Calculated properties

Formula & Symmetry & Functional & Fermi-level density of states projected onto germanium p orbitals [per eV per atom of any kind] \\
\hline
IrGe4 & P3121 & r²SCAN & 0.153 \\
GaGe2 & Imm2 & r²SCAN & 0.250 \\